Calculated properties

r2SCAN gives the Pb_Li defect (6-fold site) in monoclinic Li₄NCl (C2/m) (1 in every 16, with -1.5% equibiaxial strain parallel to (101̄0) in the ordered crystal's frame) a net spin magnetization integrated over the cell of 1 μB and a largest local magnetic moment (spin contribution) of 0.333 μB.
HSE06 gives the Ni_Cu defect (next to 6 Cu and 6 Ti) in rhombohedral Al₂CuTi (R3̄m) (1-in-8 replacement) (remark: doubtful: the average over energy may be far from the value at the Fermi level itself, and can even change the other way) a density of states within about 0.4 eV of the Fermi energy of 0.562 states/eV per atom.
PBEsol+DMFT gives tetragonal CoFeSrSi₂ (100) (I4̄m2) (d_slab = 7.9 Å) a largest screened d-shell local moment in the paramagnetic phase of 1.477 μB and a largest instantaneous d-shell magnetic moment of 2.029 μB.
r²SCAN+rVV10 gives the S_O defect (site 1 of 3) in monoclinic calcium metavanadate (C2/m) (1-in-36 replacement) a substitution energy E_sub of 2.8 eV.
PBEsol gives a neutral La vacancy in La2Pt8P (Cm) (33-atom cell) a density of states within about 0.4 eV of the Fermi energy of 0.469 states/eV per atom.
HSE06 predicts that orthorhombic PtPd₅ScMg (I2₁2₁2₁) has a formation energy per atom of -0.8 eV atom⁻¹.
rMS-RPBEl predicts that Hf substituting for Ti (site 1 of 2) in Ti2Si2MoC5 (P3m1) (1 in 8) (remark: doubtful: it includes the strain energy of another functional's geometry) has a substitution energy E_sub of 0.1 eV.
r2SCAN gives rhombohedral NiPd₅ (101̄0) (R32) (d_slab = 6.7 Å) a mean nearest-neighbor separation of 2.571 angstrom, a film thickness measured between the outermost atomic centers of 5.426 angstrom and a min. internuclear distance of 2.448 angstrom.
HSE06 predicts that orthorhombic NiLu (010) (Pnma) (d_slab = 8.0 Å) has an E_vac − EF of 3.7 eV.
HSE06 gives the neutral V_Ru defect in tetragonal RuZr₄ (I4/m) (calculated in a cell of 25 atoms) a density of states within about 0.4 eV of the Fermi energy of 0.854 states/eV per atom.
LAK gives the I_S defect (site 1 of 2) in rhombohedral TaS₂H (R3m) (1-in-14 replacement) (remark: doubtful: it includes the strain energy of another functional's geometry) a substitution energy E_sub of 2.4 eV.
HSE06 gives monoclinic InIrO₄ (P2/c) (remark: doubtful) a computed minimum direct energy gap of 0.288 eV.